According to r²SCAN, an O atom (bonded to 1 Ga and 2 Zn; 2.74 Å from the defect) at an O vacancy holding two H (charge +2; as one H on metal and a hydroxyl; the missing O was bonded to 2 Ga and 1 Zn; nearest metals Ga at 1.8 Å, Ga at 1.9 Å, Zn at 2.5 Å, Zn at 3.9 Å and Ga at 3.9 Å) in amorphous InGaZnO4 (remark: such values missed their lab check; a learned potential made the glass) has a ¹⁷O quadrupole coupling C_Q (eQV_zz/h) of 5.98 MHz and an asymmetry parameter of the nuclear quadrupole interaction of 0.31. According to optB88-vdW//rev-vdW-DF2, SiHCl3* → SiCl3* + H* on the Si-terminated tetragonal MoSi2(112) surface (remark: not checked against measurements) has a reaction energy with each species adsorbed separately of -1.21 eV. According to scalar-relativistic r2SCAN, the Mg–Te pair (neutral atoms, isolated) (lowest electronic state found) (remark: the basis may hold a barely bound electron too tightly) has an excitation energy from the lowest to the next electron configuration found at 0.4 Å of 0.37 eV. According to r2SCAN ΔSCF on r2SCAN+rVV10 geometries, a surface O atom (bonded to 3 Al; accepting an H bond from O; 2.9 Å below the adsorbate-free surface's top heavy atom) beside intact adsorbed SiCl2 on amorphous Al2O3 with 7.2 OH per nm² (coverage 0.90 per nm²) (remark: its lab check passed, but had no case like this; one small patch, and a learned potential made the glass; the surface is metastable, as it has a lower form; at best metastable, as a reacted form is lower; a bond of the surface opens) has an O 1s binding energy (referenced to the vacuum level of the adsorbate-free surface, calibrated to one measured line) of 535.93 eV, an O 1s binding energy shift relative to the substrate peak of -0.10 eV, a ΔBE_initial(O 1s) vs. substrate peak of -0.17 eV and a final-state component of the O 1s CLS (referenced to the substrate line) of 0.07 eV. According to HSE06-D3(BJ)//r2SCAN+rVV10, the etch step (*O)2ZrF2 + HF(g) → (*O)ZrF3···*OH (HF adding across the Zr-O back bond; once the site has reacted with 1 HF; Zr in place of the reacting Si atom; the site also has a dative bond to *OH) on hydroxylated α-cristobalite SiO2(101) with 4.9 single silanols per nm² (1.63 nm² cell) (remark: r2SCAN+rVV10 missed its lab check on barriers) has an activation energy from the adsorbed state of 0.21 eV, a transition state energy with respect to the separated reactants of -0.34 eV and an activation energy of the reverse reaction of 0.30 eV. At the HISS level, Ge on Zr's site in monoclinic ZrO2 (space group P21/c) (net spin 1 μB at charge +1 and 0 μB at charge 0) (remark: the host itself traps this carrier about as well; this method missed its lab check) shows a (+1/0) charge transition level above the VBM of 1.09 eV and a (+1/0) charge transition level below the CBM of 5.05 eV. At the r2SCAN+rVV10 level, the reaction Hf(NEtMe)4 → C12H31HfN4* + H* (by C-H scission; Hf(NEtMe)4 = tetrakis(ethylmethylamido)hafnium) at a full inhibitor layer of aniline (bound by aniline → C6H6N* + ½ H2; 1.9 per nm²) on bare Ru(0001) (1.57 nm² cell) shows a net Bader charge of the reacting Ru atom at the TS of 0.05 e, a net Bader charge of the reacting C atom at the TS of 0.32 e and a net Bader charge of the reacting H atom at the TS of -0.12 e. At the LDA level, Pca2₁ Hf0.5Zr0.5O2 with 6.25% Lu on cation sites, compensated by vacancies on 1.56% of O sites ((001) film at +2% biaxial strain, one quasi-random Hf15Zr15Lu2O63 cell, single domain, axis 1 the long one and 3 along the polarization as counted from fluorite) (remark: not checked against measurements) shows a second-order elastic constant C11 of 317 GPa, a second-order elastic constant C22 of 370 GPa, a second-order elastic constant C33 of 347 GPa, a second-order elastic constant C23 of 117 GPa, a second-order elastic constant C13 of 102 GPa and a second-order elastic constant C12 of 110 GPa.